Simulation summary

| formula | space group | method | result |
|---|---|---|---|
| Tl2CeYS4 | P2/m | hybrid DFT (HSE06) | theoretical smallest direct band-gap energy E<sub>g</sub>,dir 2.49 eV |
| AlPt<sub>2</sub>Mg<sub>3</sub>La<sub>2</sub> | Cm | DFT (r2SCAN) | hyperbolic bandwidth 0.00 eV; interband ε<sub>2</sub> averaged over 800–2500 nm 35 |
| Ga<sub>2</sub>Ir<sub>2</sub>TaTiLi<sub>2</sub> | P-4m2 | DFT (r2SCAN) | free-carrier plasma energy without interband screening 2.99 eV; first (lowest) plasmon energy 0.84 eV; transparency window width above the plasmon energy 0.00 eV; solar absorptance at zero transmittance 55 %; daylight transmittance of a 10 nm film 16 %; hyperbolic bandwidth 0.00 eV |
| Gd<sub>2</sub>OSe<sub>2</sub> | Pnma | DFT (r2SCAN) | EFG tensor eigenvalue V<sub>zz</sub> for O -0.64 ×10²¹ V/m²; asymmetry parameter of the electric field gradient at O 0.33; O quadrupolar coupling magnitude 0.399 MHz; position of the highest-frequency peak in the oxygen NQR spectrum 0.117 MHz |
| Y2Pt3AgGe4 | P-4m2 | DFT (r2SCAN) | 4s orbital population per Ge atom (occupied states) 1.4; centroid of the occupied Ge 4s PDOS (E<sub>F</sub> = 0) -9.40 eV; 4p orbital population per Ge atom (occupied states) 3.0; centroid of the occupied Ge 4p PDOS (E<sub>F</sub> = 0) -3.92 eV |
| Ga<sub>5</sub>Mn<sub>2</sub>V | I4/mmm | DFT (r2SCAN) | ε′(633 nm) 5.7; dielectric loss factor ε″ at 633 nm wavelength 30 |
| Mg<sub>3</sub>Cs<sub>2</sub>S<sub>4</sub> | Ibam | r2SCAN + spin-orbit coupling | SOC-induced valence-band spin splitting 0.00 meV; linear-in-k valence-band spin-splitting parameter 0.00 eV Å; conduction band spin-splitting energy 0.00 meV; conduction-band spin-splitting constant α 0.00 eV Å |
| Ga<sub>6</sub>La<sub>4</sub>O<sub>15</sub> | Ima2 | DFT (r2SCAN) | splitting of the top two valence bands 0.00 eV |
| CoNi5Al6 | Cmmm | DFT (r2SCAN) | volume per atom 11.7 Å3/atom |
| ZrGaRbCl<sub>6</sub> | P-31c | hybrid DFT (HSE06) | theoretical smallest direct band-gap energy E<sub>g</sub>,dir 3.66 eV; bandgap calculated with spin–orbit coupling (SOC) 3.59 eV |
| GaCsCl<sub>3</sub> | P-1 | r2SCAN+rVV10 | mean Bader basin volume V<sub>Bader</sub> of Cs 37.6 Å^3; mean Bader basin volume V<sub>Bader</sub> of Ga 15.5 Å^3; mean Bader basin volume V<sub>Bader</sub> of Cl 33.9 Å^3 |
| Hf<sub>5</sub>Ge<sub>3</sub>B | P6<sub>3</sub>/mcm | DFT (r2SCAN) | interband ε<sub>2</sub> averaged over 800–2500 nm 25 |
| RuAsP | Pmn2<sub>1</sub> | DFT (r2SCAN) | splitting of the top two valence bands 0.00 eV |
| Rb3LiNp3Se8 | R-3m | r2SCAN+rVV10 | E<sub>f</sub> -1.56 eV/atom |
| BiLiRb<sub>2</sub>Cl<sub>6</sub> | Fm-3m | r2SCAN+rVV10 | 4p orbital population per Rb atom (occupied states) 6.0; band center ε_4p − E<sub>VBM</sub> of occupied Rb states -9.30 eV; 6s orbital population per Bi atom (occupied states) 2.0; band center ε_6s − E<sub>VBM</sub> of occupied Bi states -8.76 eV; 6p orbital population per Bi atom (occupied states) 1.8; 3p orbital population per Cl atom (occupied states) 5.6 |
| GaZn<sub>2</sub>Sr<sub>4</sub> | R-3m | DFT (r2SCAN) | density of states at the Fermi level 0.74 per eV per atom |
| CaMgPd2Ga2 | P-3m1 | DFT (r2SCAN) | mean Bader basin volume V<sub>Bader</sub> of Ca 14.7 Å^3; mean Bader basin volume V<sub>Bader</sub> of Mg 5.8 Å^3; mean Bader basin volume V<sub>Bader</sub> of Pd 26.2 Å^3; mean Bader basin volume V<sub>Bader</sub> of Ga 20.7 Å^3 |
| RhSrTeO<sub>6</sub> | P312 | DFT (r2SCAN) | electron DOS effective mass 8.4 mₑ; effective conduction band density of states (300 K) 6.1e+20 cm⁻³; splitting between the lowest CB and the next like-spin CB 2.18 eV; separation between E<sub>c</sub>↑ and E<sub>c</sub>↓ 1.98 eV; effective hole mass 3.1 mₑ; valence-band density-of-states effective mass 1.9 mₑ |
| Ba3Tb2IrO9 | P-3m1 | DFT (r2SCAN) | NN Ir–O separation 1.93 Å; NN Tb–O separation 2.16 Å; NN Ba–O separation 2.91 Å |
| K2Mn(SO4)F3 | Pbcn | r2SCAN+U | mean Bader basin volume V<sub>Bader</sub> of K 20.3 Å^3; mean Bader basin volume V<sub>Bader</sub> of Mn 7.6 Å^3; mean Bader basin volume V<sub>Bader</sub> of S 3.5 Å^3; mean Bader basin volume V<sub>Bader</sub> of O 16.7 Å^3; mean Bader basin volume V<sub>Bader</sub> of F 15.4 Å^3 |
| Ta2SnB | P63/mmc | DFT (r2SCAN) | 5d orbital population per Ta atom (occupied states) 4.0; centroid of the occupied Ta 5d PDOS (E<sub>F</sub> = 0) -3.13 eV; 5s orbital population per Sn atom (occupied states) 1.4; centroid of the occupied Sn 5s PDOS (E<sub>F</sub> = 0) -8.21 eV; 5p orbital population per Sn atom (occupied states) 2.7; centroid of the occupied Sn 5p PDOS (E<sub>F</sub> = 0) -3.92 eV |
| CoMn | R-3m | DFT (r2SCAN) | plasma energy 4.15 eV; RMS Fermi velocity 3.20 ×10⁵ m/s; ρλ 10.7 ×10⁻¹⁶ Ω m²; minimum plasma frequency 1.91 eV; max. plasma freq. 4.90 eV; ρ<sub>0λ</sub> along the best axis 7.77 ×10⁻¹⁶ Ω m² |
| C<sub>11</sub>H<sub>10</sub>BrN<sub>3</sub>O | P-1 | r2SCAN+rVV10 | effective electron mass m*<sub>e</sub> (∥ [1−10]) 2.6 mₑ; electron effective mass at 6° from c* 26 mₑ |
| C18H11ClN2S | P-1 | r2SCAN+rVV10 | average electron effective mass 8.30 mₑ |
| GaAu<sub>14</sub>Cu | Amm2 | DFT (r2SCAN) | Fermi-level DOS projected onto Cu 3d orbitals (per eV per Cu atom) 0.10; Fermi-level DOS projected onto Au 5d orbitals (per eV per Au atom) 0.096; Fermi-level DOS projected onto Ga 4s orbitals (per eV per Ga atom) 0.12; Fermi-level DOS projected onto Ga 4p orbitals (per eV per Ga atom) 0.46 |
| GaNi<sub>4</sub>La | Cmmm | DFT (r2SCAN) | C<sub>11</sub> 208 GPa; C<sub>12</sub> 92.7 GPa; C<sub>13</sub> 102 GPa; C<sub>22</sub> 215 GPa; C<sub>23</sub> 94.6 GPa; C<sub>33</sub> 251 GPa |
| Y2AuGa8 | P4/mmm | DFT (r2SCAN) | bulk modulus K 77 GPa |
| Cu<sub>10</sub>HfLa | Pmmm | DFT (r2SCAN) | volume per atom 14.5 Å3/atom |
| SeS | P1 | r2SCAN+rVV10 | mean Bader basin volume V<sub>Bader</sub> of Se 27.0 Å^3; mean Bader basin volume V<sub>Bader</sub> of S 24.4 Å^3 |
| Be<sub>2</sub>Ac<sub>2</sub>SiO<sub>7</sub> | P-42<sub>1</sub>m | DFT (r2SCAN) | volume per atom 12.6 Å3/atom |
| AlAu<sub>5</sub>Cu | Cmcm | DFT (r2SCAN) | reflectivity at 450 nm 57 %; reflectivity at 550 nm 62 %; reflectivity at 633 nm 67 %; reflectivity at 650 nm 68 % |
| RuNi<sub>2</sub>Sr<sub>6</sub>O<sub>12</sub> | C2/m | hybrid DFT (HSE06) | theoretical energy band gap 0.00 eV |